| compound | symmetry | theory | remark | formation energy [eV/atom] |
|---|---|---|---|---|
| cubic ordered Hf0.5Ti0.5W2 | F-43m | MS1 | - | -0.08 |
| rhombohedral zirconium titanium vanadium nitride (ZrTi4VN6) | R3 | PET-OMat-S (machine-learned potential) | - | -1.55 |
| tetragonal yttrium ruthenium copper carbide (YRu2Cu2C) | P4/mmm | hybrid DFT (HSE06) | - | -0.14 |
| rhombohedral Zn4S2SeTe | R3m | DFT (PBEsol) | - | -0.63 |
| LaBiAl2O6 | R3 | MACE-MPA-0 (machine-learned potential) | - | -2.84 |
| SrInAlTeSe3 | Aem2 | PET-MAD-S 1.6 (machine-learned potential) | - | -1.24 |
| tetragonal Sr-Zr-Pt compound SrZrPt2 | P4/mmm | hybrid DFT (HSE06) | - | -1.01 |
| monoclinic SnTeS4 | P2/m | BEEF-vdW | - | -0.19 |
| monoclinic Cu4SiGeTe6 | Cm | SCAN | doubtful: it includes the strain energy of another functional's geometry | -0.09 |
| TiCu2Al | P4mm | MS2 | doubtful: it includes the strain energy of another functional's geometry | -0.20 |
| HfNbF6 | Fm-3m | DFT (PBEsol) | - | -2.91 |
| orthorhombic barium strontium oxide (BaSr2O3) | Cmcm | DFT (PBEsol) | - | -2.67 |
| MgSc2Se | R-3m | DFT (PBEsol) | - | -0.79 |
| BeAg2PbTe3Se | P1 | SCAN+rVV10 | doubtful: it includes the strain energy of another functional's geometry | -0.17 |
| tetragonal Ca2SrNSb | P4/mmm | mBEEF | - | -1.11 |
| rhombohedral tantalum tungsten molybdenum carbide (TaWMoC3) | R3 | r2SCAN+SOC | - | -0.24 |
| monoclinic ordered ZrSe0.75S1.25 | Cm | rVV10 | - | -1.55 |
| cubic manganese tin fluoride (MnSnF6) | Fm-3m | TPSS | not the ground state | -2.49 |
| rhombohedral ZnNaSeH | R-3m | r2SCAN+SOC | - | -0.71 |
| Ti2SiC | R3m | DFT-LDA | doubtful: it includes the strain energy of another functional's geometry | -0.84 |
| rhombohedral ZnGeSe3 | R-3 | DFT (PBEsol) | - | -0.26 |
| GaTi3C2 MAX phase | - | LAK | - | -0.89 |
| tetragonal Ti-Pt-Rh-Zn compound TiPtRhZn | I-4m2 | DFT-LDA | doubtful: it includes the strain energy of another functional's geometry | -0.82 |
| rhombohedral zinc indium aluminum sulfide (Zn3InAlS6) | R3m | rVV10 | - | -0.85 |
| hexagonal Zr-Pt-Ni-Ga compound ZrPtNiGa | P-6m2 | DFT (r2SCAN) | - | -0.85 |
| tetragonal ordered Cs0.5Rb1.5Se | P-4m2 | SevenNet-l3i5 (machine-learned potential) | - | -1.07 |
| tetragonal Cd4SSe2Te | P-4m2 | hybrid DFT (HSE06) | - | -0.71 |
| monoclinic Tl2YLaTe2S2 | P2/m | BEEF-vdW | - | -1.30 |
| trigonal lithium rhodium selenide (LiRhSe2) | P-3m1 | DFT (PBEsol) | - | -0.76 |
| orthorhombic Hf-Ti-Re compound HfTi2Re | Immm | hybrid DFT (HSE06) | - | -0.30 |
| cubic In4PTe3 | Pm-3m | TM | - | -0.14 |
| orthorhombic mercury indium fluoride (HgInF5) | Cmcm | r2SCAN+rVV10 | doubtful: it includes the strain energy of another functional's geometry | -2.27 |